Computed values

RPBE ΔSCF on r2SCAN+rVV10 geometries predicts that a surface Co atom (bonded to 6 Si, and to Cl and W of the adsorbate; 0.5 Å below the adsorbate-free surface's top heavy atom) beside reacted WOCl4 (split into Cl2OW (on Co and Si), Cl (on Si) and Cl (on Co and Si)) on clean CoSi2(111) with the surface stacking sequence Si/Co/Si (surface coverage 0.91 nm⁻²) (remark: its lab check passed, but had no case like this; other products may be lower) has a Co 2p3/2 core-level shift with respect to the substrate line of -0.32 eV.

transition-state theory on r2SCAN+rVV10 gives a single Ti adatom on Ta(110) under 1.5% of biaxial compression (remark: not checked against measurements; functionals disagree on its spin; only a scale, as the barrier is under 3 kT) a rate constant k_hop(400 °C) per path, easiest direction of 1.9e+11 s⁻¹.

HISS gives Pb on the Ga site in monoclinic Ga2O3 (Ga site, CN = 6 (O), d_avg = 2.00 Å, M = 0 μB (q = +1), 1 μB (q = 0)) (remark: one charge is never the lowest (negative U); this method missed its lab check) a (0/+1) level relative to the valence band maximum of 4.18 eV and a (0/+1) level's depth below the conduction band minimum of 1.21 eV.

r²SCAN predicts that Na on the Al site in α-Al2O3 [R-3c] (charge +1, C3 symmetry, atom: the defect's Na, with 6 O as neighbours) (remark: the ground state's spin is unsure; a nearby empty level may soften the modes too much) has an on-site force constant along the stiffest axis (all other atoms fixed) of 11.1 eV/Å², an on-site IFC (intermediate axis, other atoms fixed) of 11.0 eV/Å² and a minimum principal value of the onsite force-constant tensor Φii (all other atoms clamped) of 6.64 eV/Å².

HSE06 on r2SCAN geometries predicts that interstitial Cu at the P core of the 30° Shockley partial in In1 P1 [F-43m] (Burgers vector 1/6⟨112⟩, line along ⟨110⟩, glide plane (111), core structure: glide set, with its core atoms paired along the line, one defect per 16.7 Å of line) (remark: the same calculation in r2SCAN missed its lab check in Si; includes the potential of a charged line, which depends on the cell) has a binding energy to the dislocation (positive = attractive) at a Fermi level 0.55 eV above the VBM of 0.31 eV and a binding energy to the dislocation (positive = attractive) at a Fermi level 1.29 eV above the VBM of 1.79 eV.

RPBE predicts that an I interstitial defect in Ni [Fm-3m] (FM, alternative low-energy site, kick-out configuration with I on an Ni site and the displaced Ni pushed out, I with 13 Ni neighbours, host Ni off their lattice positions, 0.00 Å from the closest ideal Ni site) has a ħω_min of the three I normal modes (frozen host) of 13 meV, an energy quantum of the second-highest of the three localised iodine vibrations with the host held fixed of 14 meV and a highest I vibrational frequency ħω in the rigid-lattice approximation of 14 meV.

harmonic transition-state theory on RPBE//rev-vdW-DF2 gives SiH2Cl2* dissociation into SiH2Cl* and Cl* on Si-terminated NbSi2(10-12) with 6.5 preadsorbed Br atoms per nm² (lateral cell area: 1.53 nm²) (remark: the surface itself rearranges; an adsorbed state may be short-lived; the layer rearranges into a higher form than its reference, and a lower one may exist; only an estimate, as no saddle converged; the reactant is unbound in this method, so this means little) a log10(k1/s⁻¹), forward step, T = 200 °C of -9.6, a log10(k1/s⁻¹), forward step, T = 300 °C of -6.0 and a log10(k1/s⁻¹), forward step, T = 400 °C of -3.5.

HSE predicts that Ni on the Si site in 3C-SiC [F-43m] (3C polytype, charge +1, spin 1/2, about C3v symmetry, nucleus: Si with 4 C at 1.88 to 1.89 Å, 3.07 Å from the atom with the most spin, mean of 3 alike) has an atomic spin population (Voronoi partitioning) of 0.007 electrons, an integrated s spin density inside the atomic PAW sphere of -0.001 electrons, a net p-electron spin within the atom's projector augmented-wave sphere of -0.004 electrons and a d contribution to the site's PAW-sphere spin magnetisation of 0.006 electrons.